Relaxed structures from a DFT study of Y on Al's site at the perfect basal screw dislocation in AlN (P63mc)

They can include metastable forms and reference structures, such as a clean host or a free molecule. Learned potentials proposed many of the starting structures, and made any amorphous part.

The defect in the dipole's cell (Al287N288Y, charge +1, net moment 1 μB), relaxed in r2SCAN:
576
Lattice="16.2484 -14.9327 1.5532 16.1962 14.9327 -1.5536 0 0 12.4276" pbc="T T T"
N 22.727 7.174 -0.644
Al 10.131 7.771 -0.605
Al 20.933 7.77 -0.475
N 20.939 9.667 -0.452
Al 11.948 10.224 -0.451
N 20.93 4.7 -0.377
Al 11.944 5.284 -0.392
N 11.927 7.182 -0.443
N 17.331 7.178 -0.367
Al 15.537 7.764 -0.361
N 15.54 9.658 -0.359
Al 17.333 10.252 -0.353
N 15.541 4.687 -0.285
Al 17.332 5.283 -0.297
N 17.33 12.148 -0.281
Al 15.539 12.735 -0.256
N 11.928 2.193 -0.167
Al 20.898 2.805 -0.246
N 17.32 2.196 -0.132
Al 15.53 2.791 -0.139
N 15.548 -0.297 0.107
N 20.885 -0.315 0.111
Al 17.33 0.298 0.07
Al 22.642 0.298 0.145
Al 11.958 0.291 0.157
N 3.777 2.202 0.188
Al 29.059 2.79 0.218
Al 15.552 -2.195 0.256
Al 20.929 -2.213 0.336
N 11.96 -2.793 0.358
N 10.199 -0.303 0.354
N 25.394 2.137 0.446
N 22.711 -2.825 0.512
Al 10.176 -2.191 0.51
Al 7.44 2.791 0.512
N 10.162 -5.263 0.635
Al 22.74 -4.708 0.581
N 7.441 4.688 0.575
Al 25.438 5.297 0.631
N 26.381 -5.253 0.927
Al 6.534 -4.667 0.939
Al 9.225 5.277 0.945
N 9.214 7.18 0.93
Al 23.639 7.777 0.884
N 6.523 -2.768 0.968
Al 26.416 -2.253 0.991
N 26.499 -0.411 1.003
Al 23.645 2.787 1.026
N 23.658 4.682 0.982
N 20.026 7.184 1.095
Al 12.844 7.757 1.12
N 12.849 9.647 1.111
Al 20.028 10.255 1.119
N 28.202 -2.825 1.204
Al 4.732 -2.197 1.179
N 9.179 2.187 1.23
N 12.848 4.691 1.189
Al 20.024 5.291 1.178
N 14.636 7.173 1.193
Al 18.231 7.769 1.178
N 18.235 9.664 1.191
Al 14.642 10.245 1.195
Al 6.481 0.326 1.31
N 18.235 4.692 1.264
Al 14.643 5.278 1.253
N 14.64 12.142 1.281
Al 18.231 12.738 1.281
N 4.722 -0.3 1.381
Al 28.2 0.271 1.377
N 14.628 2.196 1.432
N 20.007 2.194 1.357
Al 12.841 2.795 1.371
Al 18.218 2.795 1.399
N 31.786 -0.299 1.453
Al 1.126 0.3 1.472
N 18.223 -0.3 1.649
Al 14.648 0.296 1.646
Al 19.995 0.3 1.633
N 14.651 -12.738 1.692
Al 18.244 -12.136 1.709
N 12.87 -0.3 1.726
N 18.256 -10.238 1.847
N 14.656 -2.787 1.828
Al 18.239 -2.199 1.813
N 23.445 -0.379 1.776
N 28.127 2.179 1.763
Al 4.683 2.808 1.782
N 12.87 -10.249 1.946
Al 14.664 -9.652 1.868
Al 20.046 -9.644 1.927
N 14.654 -7.757 1.923
Al 18.249 -7.166 1.928
N 18.249 -5.271 1.911
Al 14.657 -4.682 1.916
N 20.032 -2.793 1.9
Al 12.865 -2.196 1.883
Al 9.219 0.273 1.901
N 6.44 2.181 1.936
N 20.044 -7.752 2.009
Al 12.863 -7.16 1.999
N 12.864 -5.27 2.005
Al 20.043 -4.69 1.972
Al 26.384 2.879 1.964
N 9.236 -2.772 2.108
Al 23.596 -2.241 2.079
N 26.384 4.74 2.134
Al 6.504 5.273 2.116
N 9.236 -7.745 2.187
Al 23.67 -7.163 2.221
N 23.676 -5.249 2.179
Al 9.247 -4.674 2.205
N 7.453 -5.256 2.468
Al 25.465 -4.651 2.463
Al 7.453 -2.186 2.51
N 10.156 4.687 2.544
Al 22.727 5.288 2.547
N 22.728 7.183 2.46
Al 10.132 7.771 2.497
N 25.444 -2.695 2.559
Al 20.934 7.774 2.631
N 3.825 -2.782 2.732
N 7.502 -0.289 2.718
N 22.696 2.17 2.729
N 20.936 4.699 2.729
Al 11.944 5.285 2.715
N 11.927 7.183 2.665
N 17.332 7.178 2.739
Al 15.538 7.764 2.745
N 15.54 9.659 2.747
N 20.938 9.67 2.655
Al 11.949 10.228 2.657
Al 29.099 -2.207 2.785
Y 25.348 0.255 2.796
Al 10.156 2.801 2.771
N 15.542 4.687 2.822
Al 17.333 5.284 2.81
Al 17.334 10.252 2.754
N 17.331 12.149 2.826
N 11.928 2.193 2.939
Al 20.912 2.807 2.869
Al 15.541 12.737 2.852
N 2.03 -0.296 2.998
N 29.085 -0.303 2.953
Al 3.81 0.31 2.982
Al 30.879 0.293 3.02
N 17.321 2.197 2.977
Al 15.531 2.791 2.968
N 17.343 -12.735 3.238
N 15.55 -0.295 3.217
Al 17.332 0.299 3.184
Al 15.556 -12.14 3.26
N 20.86 -0.313 3.254
Al 11.958 0.291 3.264
Al 22.577 0.321 3.259
N 3.777 2.201 3.293
Al 29.063 2.8 3.324
N 15.562 -10.244 3.406
Al 17.354 -9.648 3.408
N 17.345 -2.785 3.38
Al 15.552 -2.193 3.365
N 20.957 -10.227 3.48
Al 11.978 -9.624 3.521
N 17.35 -7.754 3.475
Al 15.556 -7.165 3.475
N 15.556 -5.27 3.47
N 20.954 -5.272 3.546
Al 17.349 -4.681 3.456
N 11.96 -2.794 3.466
Al 20.92 -2.212 3.459
N 10.198 -0.304 3.46
N 11.958 -7.737 3.563
Al 20.953 -7.17 3.576
Al 11.958 -4.687 3.567
Al 10.175 -2.192 3.616
N 25.439 2.407 3.577
Al 7.439 2.791 3.617
N 22.752 -7.757 3.748
Al 10.155 -7.166 3.731
N 10.16 -5.266 3.744
Al 22.742 -4.682 3.709
N 22.718 -2.781 3.662
N 7.441 4.688 3.68
Al 25.446 5.265 3.756
N 26.385 -5.251 4.024
Al 6.535 -4.668 4.047
Al 9.224 5.277 4.05
N 9.215 7.179 4.034
Al 23.645 7.768 3.994
N 6.523 -2.769 4.075
N 23.64 4.721 4.098
Al 26.441 -2.228 4.212
Al 23.666 2.832 4.174
N 20.028 7.185 4.201
Al 12.843 7.76 4.227
N 12.848 9.651 4.218
Al 20.028 10.256 4.226
N 28.212 -2.815 4.317
Al 4.732 -2.197 4.286
N 9.178 2.187 4.336
N 12.849 4.689 4.295
Al 20.027 5.292 4.285
N 14.636 7.174 4.299
Al 18.232 7.769 4.285
N 18.235 9.664 4.298
Al 14.643 10.244 4.303
Al 6.48 0.325 4.415
N 18.236 4.695 4.37
Al 14.643 5.279 4.359
N 14.648 12.139 4.391
Al 18.231 12.739 4.388
N 4.722 -0.3 4.487
N 14.627 2.196 4.538
N 20.006 2.202 4.465
Al 12.841 2.794 4.477
Al 18.218 2.799 4.506
N 26.555 -0.36 4.574
N 31.785 -0.296 4.556
Al 1.127 0.301 4.576
Al 28.263 0.311 4.583
N 14.649 -12.738 4.797
Al 18.243 -12.135 4.813
N 12.87 -0.3 4.833
N 18.228 -0.297 4.768
Al 14.648 0.296 4.754
Al 19.997 0.313 4.773
N 14.656 -2.786 4.936
Al 18.238 -2.197 4.927
N 23.762 -0.278 4.935
N 28.173 2.209 4.883
Al 4.682 2.807 4.887
N 12.869 -10.237 5.049
N 18.256 -10.237 4.953
Al 14.665 -9.648 4.975
Al 20.047 -9.642 5.033
N 14.657 -7.753 5.03
Al 18.25 -7.165 5.035
N 18.25 -5.27 5.019
Al 14.657 -4.68 5.023
N 20.029 -2.789 5.018
Al 12.865 -2.197 4.99
Al 9.218 0.272 5.008
N 6.439 2.18 5.041
N 20.047 -7.749 5.115
Al 12.866 -7.156 5.109
N 12.865 -5.266 5.114
Al 20.043 -4.686 5.084
Al 26.403 2.855 5.102
N 9.236 -2.772 5.215
Al 23.678 -2.195 5.21
Al 6.504 5.269 5.223
N 9.241 -7.759 5.301
Al 23.666 -7.172 5.327
N 23.673 -5.267 5.285
Al 9.247 -4.675 5.312
N 26.389 4.731 5.288
N 7.454 -5.26 5.576
Al 25.466 -4.693 5.572
Al 7.453 -2.186 5.617
N 22.727 7.188 5.576
Al 10.135 7.758 5.607
N 25.45 -2.79 5.676
N 10.156 4.685 5.65
Al 22.724 5.294 5.661
Al 20.932 7.775 5.74
N 3.825 -2.782 5.839
N 7.501 -0.289 5.825
N 22.677 2.186 5.822
N 20.934 4.706 5.841
Al 11.945 5.281 5.822
N 11.93 7.176 5.771
N 17.332 7.178 5.846
N 20.938 9.671 5.762
Al 11.941 10.235 5.762
Al 29.113 -2.199 5.906
Al 10.155 2.799 5.877
N 15.541 4.688 5.928
Al 17.333 5.284 5.917
Al 15.538 7.764 5.853
N 15.541 9.658 5.855
Al 17.335 10.251 5.861
N 17.334 12.147 5.934
Al 25.474 0.299 5.992
N 11.928 2.192 6.045
Al 20.911 2.811 5.978
Al 15.545 12.735 5.962
N 2.03 -0.295 6.104
N 29.151 -0.305 6.103
Al 3.81 0.31 6.088
Al 30.914 0.3 6.147
N 17.319 2.199 6.082
Al 15.53 2.792 6.074
N 17.346 -12.734 6.344
N 15.55 -0.296 6.326
N 20.952 -0.3 6.346
Al 17.331 0.302 6.295
Al 15.559 -12.138 6.366
Al 11.957 0.29 6.37
Al 22.713 0.327 6.369
N 3.777 2.201 6.4
Al 29.084 2.803 6.442
N 15.563 -10.242 6.512
Al 17.356 -9.648 6.514
N 17.343 -2.785 6.488
Al 15.552 -2.194 6.473
N 20.956 -10.229 6.586
Al 11.979 -9.63 6.639
N 17.351 -7.753 6.582
Al 15.558 -7.164 6.583
N 15.557 -5.27 6.578
Al 17.349 -4.681 6.564
N 11.959 -2.794 6.573
Al 20.948 -2.202 6.561
N 10.197 -0.304 6.567
N 25.416 2.186 6.626
N 11.96 -7.74 6.672
Al 20.956 -7.168 6.683
N 20.961 -5.269 6.653
Al 11.958 -4.687 6.676
Al 10.175 -2.193 6.723
Al 7.439 2.788 6.723
Al 10.157 -7.166 6.836
Al 22.752 -4.673 6.81
N 22.743 -2.767 6.757
N 7.44 4.684 6.787
N 22.752 -7.763 6.855
N 10.161 -5.266 6.851
Al 25.447 5.295 6.866
N 26.391 -5.276 7.134
N 9.214 7.171 7.142
Al 23.641 7.779 7.104
Al 6.535 -4.669 7.153
N 6.524 -2.769 7.182
N 23.661 4.691 7.2
Al 9.224 5.272 7.158
Al 26.413 -2.201 7.27
Al 23.658 2.795 7.265
N 20.026 7.186 7.309
Al 12.842 7.761 7.332
N 12.846 9.653 7.322
Al 20.029 10.255 7.333
N 28.193 -2.803 7.418
Al 4.733 -2.198 7.393
N 9.179 2.186 7.443
N 12.849 4.687 7.402
Al 20.023 5.294 7.393
N 14.636 7.174 7.406
Al 18.231 7.77 7.393
N 18.235 9.664 7.406
Al 14.641 10.244 7.409
N 26.456 -0.319 7.49
Al 6.481 0.324 7.523
N 18.233 4.694 7.478
Al 14.642 5.279 7.466
N 14.642 12.139 7.495
Al 18.234 12.738 7.496
N 4.722 -0.3 7.594
N 14.626 2.196 7.644
N 20.001 2.198 7.565
Al 12.841 2.793 7.584
Al 18.217 2.797 7.611
N 31.804 -0.3 7.677
Al 1.137 0.301 7.69
Al 28.212 0.292 7.657
N 14.67 -12.733 7.912
Al 18.244 -12.135 7.921
N 12.869 -0.3 7.94
N 18.249 -0.296 7.864
Al 14.646 0.296 7.86
Al 20.031 0.307 7.859
N 14.654 -2.788 8.043
Al 18.247 -2.197 8.028
N 28.157 2.194 7.978
Al 4.682 2.806 7.994
N 18.256 -10.237 8.06
Al 14.671 -9.648 8.085
Al 20.047 -9.643 8.139
N 14.658 -7.753 8.138
Al 18.252 -7.165 8.142
N 18.253 -5.27 8.125
Al 14.656 -4.683 8.131
N 20.04 -2.787 8.114
Al 12.864 -2.197 8.098
N 23.739 -0.289 8.08
Al 9.218 0.272 8.115
N 6.44 2.18 8.149
N 12.881 -10.238 8.164
N 20.047 -7.75 8.22
Al 12.864 -7.162 8.219
N 12.863 -5.271 8.224
Al 20.047 -4.685 8.188
Al 26.382 2.803 8.18
N 9.237 -2.772 8.322
Al 23.677 -2.197 8.323
Al 6.504 5.267 8.329
N 9.238 -7.744 8.413
Al 23.667 -7.174 8.432
N 23.675 -5.27 8.386
Al 9.248 -4.674 8.419
N 26.375 4.686 8.372
N 7.453 -5.254 8.685
Al 25.468 -4.69 8.668
Al 7.453 -2.187 8.724
N 22.728 7.177 8.679
Al 10.135 7.756 8.711
N 25.454 -2.789 8.758
N 10.156 4.684 8.759
Al 22.727 5.28 8.761
Al 20.933 7.772 8.847
N 3.827 -2.783 8.947
N 7.502 -0.289 8.932
N 22.663 2.178 8.921
N 20.932 4.703 8.945
Al 11.945 5.28 8.928
N 11.931 7.175 8.877
N 20.94 9.668 8.87
Al 11.94 10.231 8.868
Al 29.102 -2.205 9.005
Al 25.439 0.271 9
Al 10.156 2.799 8.985
N 15.54 4.688 9.035
Al 17.331 5.284 9.023
N 17.331 7.178 8.954
Al 15.537 7.764 8.959
N 15.54 9.657 8.961
Al 17.334 10.251 8.968
N 17.333 12.147 9.04
Al 20.902 2.807 9.079
Al 15.543 12.734 9.066
N 2.038 -0.297 9.215
N 29.119 -0.31 9.181
Al 3.815 0.31 9.198
Al 30.894 0.294 9.244
N 11.928 2.193 9.153
N 17.316 2.197 9.186
Al 15.529 2.792 9.18
N 15.551 -0.297 9.427
Al 17.334 0.299 9.39
N 17.352 -12.734 9.455
Al 15.566 -12.138 9.48
N 20.94 -0.306 9.455
Al 11.957 0.291 9.478
Al 22.698 0.319 9.492
N 3.78 2.201 9.509
Al 29.066 2.791 9.545
N 15.567 -10.243 9.623
Al 17.358 -9.648 9.623
N 17.344 -2.787 9.588
Al 15.553 -2.195 9.577
N 20.956 -10.23 9.692
Al 11.97 -9.648 9.742
N 17.352 -7.754 9.688
Al 15.558 -7.166 9.691
N 15.557 -5.272 9.685
Al 17.349 -4.683 9.669
N 11.959 -2.794 9.681
Al 20.945 -2.207 9.666
N 10.198 -0.303 9.674
N 25.396 2.171 9.72
N 11.952 -7.753 9.78
Al 20.955 -7.173 9.789
N 20.959 -5.275 9.757
Al 11.958 -4.686 9.783
Al 10.175 -2.191 9.831
Al 7.44 2.791 9.832
Al 10.157 -7.161 9.947
Al 22.749 -4.684 9.911
N 22.736 -2.782 9.858
N 7.441 4.688 9.896
N 22.751 -7.768 9.96
N 10.161 -5.264 9.96
Al 25.443 5.273 9.963
N 26.389 -5.279 10.236
Al 23.643 7.77 10.208
Al 6.535 -4.667 10.262
N 6.524 -2.768 10.29
N 23.655 4.684 10.304
Al 9.226 5.274 10.267
N 9.217 7.175 10.252
Al 26.403 -2.22 10.351
Al 23.645 2.789 10.355
N 20.026 7.184 10.416
Al 12.842 7.757 10.438
N 12.846 9.648 10.427
Al 20.028 10.254 10.44
N 28.189 -2.809 10.524
Al 4.733 -2.197 10.501
N 26.437 -0.335 10.491
N 12.848 4.689 10.51
Al 20.022 5.292 10.498
N 14.636 7.173 10.513
Al 18.231 7.769 10.499
N 18.234 9.663 10.513
Al 14.641 10.242 10.515
Al 6.482 0.326 10.631
N 9.179 2.187 10.551
N 18.232 4.694 10.584
Al 14.642 5.278 10.574
N 14.644 12.136 10.6
Al 18.231 12.738 10.602
N 4.724 -0.3 10.703
Al 28.191 0.273 10.741
N 19.994 2.197 10.669
Al 12.841 2.794 10.692
Al 18.212 2.797 10.716
N 31.799 -0.3 10.773
Al 1.134 0.3 10.792
N 14.627 2.196 10.752
N 14.657 -12.738 11.016
Al 18.247 -12.135 11.03
N 12.87 -0.299 11.046
N 18.229 -0.3 10.964
Al 14.648 0.296 10.965
Al 20.004 0.304 10.953
N 14.655 -2.789 11.148
Al 18.241 -2.199 11.131
N 28.14 2.178 11.084
Al 4.684 2.808 11.103
N 18.257 -10.238 11.168
Al 14.665 -9.652 11.191
Al 20.048 -9.645 11.246
N 14.655 -7.757 11.244
Al 18.25 -7.167 11.248
N 18.249 -5.273 11.231
Al 14.656 -4.684 11.237
N 20.029 -2.798 11.213
Al 12.865 -2.195 11.204
N 23.715 -0.308 11.184
Al 9.219 0.273 11.223
N 12.871 -10.248 11.27
N 20.046 -7.753 11.326
Al 12.861 -7.167 11.324
N 12.863 -5.275 11.329
Al 20.043 -4.692 11.291
N 6.441 2.181 11.257
Al 26.366 2.784 11.287
N 9.236 -2.77 11.429
Al 23.662 -2.215 11.423
Al 6.505 5.272 11.439
N 9.24 -7.76 11.516
Al 23.666 -7.183 11.535
N 23.671 -5.286 11.488
Al 9.246 -4.671 11.526
N 26.366 4.669 11.476
N 7.454 -5.26 11.79
Al 25.46 -4.701 11.766
N 25.439 -2.807 11.845
Al 7.453 -2.184 11.831
N 10.156 4.686 11.867
Al 22.724 5.276 11.866
N 7.503 -0.288 12.04
Al 25.438 0.224 12.013
N 22.657 2.171 12.023
N 3.825 -2.783 12.054
Al 29.103 -2.211 12.106
Al 10.156 2.8 12.093
N 2.032 -0.296 12.321
N 29.133 -0.315 12.26
Al 3.811 0.31 12.304
Al 30.898 0.294 12.34
N 17.347 -12.735 12.56
Al 15.559 -12.14 12.583
N 15.564 -10.245 12.728
Al 17.356 -9.649 12.729
N 17.344 -2.787 12.696
N 20.958 -10.227 12.801
Al 11.962 -9.653 12.847
N 17.351 -7.755 12.795
Al 15.556 -7.167 12.796
N 15.556 -5.272 12.791
Al 17.349 -4.683 12.775
N 11.949 -7.757 12.886
Al 20.951 -7.178 12.897
N 20.949 -5.284 12.865
Al 11.959 -4.684 12.887
Al 10.156 -7.159 13.048
N 22.752 -7.759 13.073
